Computed values

## bare Ru(0001) surface, reaction Ru(tmm)(CO)3 → Ru(tmm)(CO)2* + CO* (Ru(tmm)(CO)3 = tricarbonyl(trimethylenemethane)ruthenium) at a full inhibitor layer of pinacolborane (bound by HBpin → BC6H12O2* + ½ H2; 2.5 per nm²), less one molecule per cell,, 1.57 nm² cell, gas at 10 Pa
transition-state theory on rev-vdW-DF2//r2SCAN+rVV10 results
remark: not checked against measurements; from a constrained structure, not a true saddle; the product can fall back, so it assumes a further step that takes 1 s; with estimated vibrations
lg(r_net / s⁻¹) per site, competing pathways excluded, T = 150 °C: 2.3
lg(r_net / s⁻¹) per site, competing pathways excluded, T = 250 °C: 1.9
lg(r_net / s⁻¹) per site, competing pathways excluded, T = 350 °C: 1.6

## amorphous HfO2 film surface with an areal OH density of 6.7/nm², reaction O-H* + Hf(NEtMe)4 → O-Hf(NEtMe)3* + HNEtMe (Hf(NEtMe)4 = tetrakis(ethylmethylamido)hafnium), 1.19 nm² cell, gas at 10 Pa
transition-state theory on HSE06-D3(BJ)//r2SCAN+rVV10 results
remark: r2SCAN+rVV10 missed its lab check on sticking probabilities; an upper limit; crowded by its periodic images; includes a rearrangement of the surface; one patch of a glass that a learned potential made
lg(r_net / s⁻¹) per site, competing pathways excluded, T = 150 °C: 4.1
lg(r_net / s⁻¹) per site, competing pathways excluded, T = 250 °C: 4.1
lg(r_net / s⁻¹) per site, competing pathways excluded, T = 350 °C: 4.0
lg(r_net / s⁻¹) per site, competing pathways excluded, T = 450 °C: 4.0

## amorphous Si3N4 with surface densities of 4.3 NH2 and 4.3 NH per nm², reaction N-H* + MoCp2H2 → N-MoH2(C5H5)* + CpH (MoCp2H2 = bis(cyclopentadienyl)dihydridomolybdenum) at a full inhibitor layer of acetic acid (bound by AcOH + NH2* → C2H3O2* + NH3; 4.3 per nm²), 1.16 nm² cell, gas at 10 Pa
transition-state theory on optB88-vdW//r2SCAN+rVV10 results
remark: not checked against measurements; from a constrained structure, not a true saddle; its edge-sharing tetrahedra may be unusually reactive; one patch of a glass that a learned potential made; other bonds change too; the slab has a lower form; with estimated vibrations
lg(r_net / s⁻¹) per site, competing pathways excluded, T = 150 °C: -27.6
lg(r_net / s⁻¹) per site, competing pathways excluded, T = 250 °C: -22.7
lg(r_net / s⁻¹) per site, competing pathways excluded, T = 350 °C: -19.3

## methylated amorphous SiO2 (a model of SiOCH), with 2.8 Si-CH3 and 1.4 OH per nm², carrying the product of O-H* + CoCp(CO)2 → O-Co(CO)2* + CpH, reaction Co(CO)2* + H2 → CoH(CO)2* + H* (with that H on an atom that held the fragment), 1.45 nm² cell, gas at 10 Pa
transition-state theory on rev-vdW-DF2//r2SCAN+rVV10 results
remark: not checked against measurements; a structure isn't fully relaxed; one patch of a glass that a learned potential made; the product can fall back, so it assumes a further step that takes 1 s; the slab may have a lower form; with estimated vibrations
lg(r_net / s⁻¹) per site, competing pathways excluded, T = 150 °C: -10.1
lg(r_net / s⁻¹) per site, competing pathways excluded, T = 250 °C: -10.3
lg(r_net / s⁻¹) per site, competing pathways excluded, T = 350 °C: -10.4
lg(r_net / s⁻¹) per site, competing pathways excluded, T = 450 °C: -10.6

## pristine (100) surface of TiN, reaction [C6H6N]* + WOCl4 → Cl* + [C6H6N]WOCl3 at a full inhibitor layer of aniline (bound by aniline → C6H6N* + ½ H2; 4.5 per nm²), 1.78 nm² cell, gas at 10 Pa
transition-state theory on r2SCAN+rVV10 results
remark: not checked against measurements; from a constrained structure, not a true saddle; in the adsorbed product the ligand only bridges to the surface; other bonds change too; the adsorbed precursor is ionized, so this holds only at about one per cell; the top may be a constrained point on the way into the layer; with estimated vibrations
lg(r_net / s⁻¹) per site, competing pathways excluded, T = 250 °C: -8.0
lg(r_net / s⁻¹) per site, competing pathways excluded, T = 400 °C: -6.6
lg(r_net / s⁻¹) per site, competing pathways excluded, T = 550 °C: -5.7

## bare W(110) surface, reaction [C6H5N]H* + Mo(NMe2)4 → [C6H5N]Mo(NMe2)3* + HNMe2 (Mo(NMe2)4 = tetrakis(dimethylamido)molybdenum) at a full inhibitor layer of aniline (bound by aniline → C6H6N* + ½ H2; 2.7 per nm²), 1.48 nm² cell, gas at 10 Pa
transition-state theory on rev-vdW-DF2//r2SCAN+rVV10 results
remark: not checked against measurements; with estimated vibrations
lg(r_net / s⁻¹) per site, competing pathways excluded, T = 150 °C: -14.8
lg(r_net / s⁻¹) per site, competing pathways excluded, T = 250 °C: -13.1
lg(r_net / s⁻¹) per site, competing pathways excluded, T = 350 °C: -12.0

## bare Cu(111), reaction Ru(EtCp)(dmpd) → Ru(dmpd)* + EtCp* (Ru(EtCp)(dmpd) = (2,4-dimethylpentadienyl)(ethylcyclopentadienyl)ruthenium) at a full inhibitor layer of butanethiol (bound by BuSH → C4H9S* + ½ H2; 6.1 per nm²), less one molecule per cell,, 1.48 nm² cell, gas at 10 Pa
transition-state theory on r2SCAN+rVV10 results
remark: not checked against measurements; a surface atom is drawn up, over an unknown barrier; from a constrained structure, not a true saddle; its electronic state is in doubt; the final products' energy is unknown; with estimated vibrations
lg(r_net / s⁻¹) per site, competing pathways excluded, T = 150 °C: -50.2
lg(r_net / s⁻¹) per site, competing pathways excluded, T = 250 °C: -40.9
lg(r_net / s⁻¹) per site, competing pathways excluded, T = 350 °C: -34.5